First-principles data

Ag5GaAl6 (space group C2/m) by DFT-r2SCAN → width of the hyperbolic region 0.00 eV, mean interband ε″ (800–2500 nm) 64
monoclinic Sr$_2$Pt$_2$In (space group C2/c, monoclinic) by DFT-r2SCAN → Bader partial charge averaged over Sr sites 1.35 e, Bader partial charge averaged over Pt sites -1.33 e, Bader partial charge averaged over In sites -0.05 e